compound & symmetry & system & method & remark & result \\
\hline
La6PtSe3S2 & P-1 & neutral C interstitial, 36-atom cell & MS-PBEl & - & mean density of states in a window of roughly ±0.4 eV centred on EF 0.536 states/eV per atom \\
ordered Mg0.5Cd0.5ZnSiO4 & Pm & - & r²SCAN & - & E_form -2.26 eV per atom \\
BaSrCa4P2Sb2 & I4mm & - & HSE06 & - & D_calc 3.115 g/cm³; mean distance to the closest neighbouring atom 2.897 angstrom; unit cell dimension a 7.459 angstrom; c-axis lattice parameter 13.23 angstrom; mean shortest distance from Ba to any other atom 3.043 angstrom; mean shortest distance from Sr to any other atom 2.943 angstrom \\
Pt4Au & - & thin (101)-oriented layer, approx. thickness: 10 Å, orientation: {531} (parent cubic basis), substitution: Cu for outermost Pt & HSE06 & - & mean density of states in a window of roughly ±0.2 eV centred on EF 0.627 states/eV per atom \\
tetragonal YC2 & I4/mmm & Si_C center, 1 out of 16 & LDA & doubtful: it includes the strain energy of another functional's geometry & energy of substitution 1.35 eV \\
Ag2Sn3Se8 & C2/m & (100) surface, 12.5 Å film & PBEsol & - & work function Φ 5.61 eV \\
tetragonal PbTiO3 & P4mm & Ge substituting for O (1-fold site), 1 in 18 & HSE06 & - & theoretical largest gap near EF 0.883 eV; theoretical energy gap between occupied and unoccupied states 0.883 eV; total spin moment per cell 2 Bohr magnetons; largest local magnetic moment (spin contribution) 0.519 Bohr magnetons \\
Co3Cu2Al2(11-20) slab & R3m & film 5.2 angstroms in thickness & EAM (force field) & - & γ_surf 1.63 J m⁻² \\
Cu3AgTiTe4 & I222 & - & r²SCAN & - & median optical transition energy 2.670 eV; enthalpy of mixing ΔH_mix from the I-42m end members Cu4TiTe4 and Ag4TiTe4 7.066 meV atom⁻¹ \\
SrRhCoAs2 & I-4m2 & - & PET-OMat-S (machine-learned potential) & without LO-TO splitting & highest phonon wavenumber at q = 0 (without LO–TO splitting) 258 cm^-1 \\
LiCd2GaSe4 & I-4 & Zn_Li center, 1 out of 4 & PBEsol & - & energy of substitution 1.87 eV \\
WSe3O12 & R-3 & - & SevenNet-l3i5 (machine-learned potential) & - & V/N 10.6 Å³/atom \\